When an In atom (bonded to 6 O at 2.17 to 2.25 Å) in amorphous InGaZnO4 (defect-free, quenched sample 4) is calculated with r2SCAN (remark: such values missed their lab check, which had only other elements; a learned potential made the glass), the QCC C_Q for In-115 is 153 MHz and the quadrupolar asymmetry is 0.20.